First-principles data

formula & case & functional & remark & result \\
\hline
α-cristobalite SiO2(101) with 4.9 F per nm² & etch step (*O)3SiF + Cl(g) → (*O)2SiClF + *O• (Cl• breaking the Si-O back bond, from the Si side), 1.63 nm² cell & transition-state theory on RPBE//r2SCAN+rVV10 & r2SCAN+rVV10 missed its lab check on barriers; a lower path may exist; semilocal DFT tends to lower or remove radicals' barriers; without the halogen atom's spin-orbit coupling & log10 of the reaction rate per free site in s⁻¹ from the gas phase at 1 Torr and 25 °C -17.0; log10 of the reaction rate per free site in s⁻¹ from the gas phase at 1 Torr and 250 °C -7.8; log10 of the reaction rate per free site in s⁻¹ from the gas phase at 1 Torr and 600 °C -2.8 \\
otherwise H-passivated Si(001)-2×1 surface with non-rebonded SB steps & reaction SiH3CH3(g) → SiH3* + CH3* (dissociative adsorption) at two neighbouring atoms of a step's edge (bare Si and bare Si), 4.73 nm² cell & transition-state theory on rev-vdW-DF2//r2SCAN+rVV10 & r2SCAN+rVV10 missed its lab check on barriers; a spin crossing wasn't calculated & log10 of the reaction rate per free site in s⁻¹ from the gas at 1 Torr and 400 °C -3.9; log10 of the reaction rate per free site in s⁻¹ from the gas at 1 Torr and 600 °C -2.6; log10 of the reaction rate per free site in s⁻¹ from the gas at 1 Torr and 800 °C -1.7; log10 of the reaction rate per free site in s⁻¹ from the gas at 1 Torr and 1000 °C -1.0 \\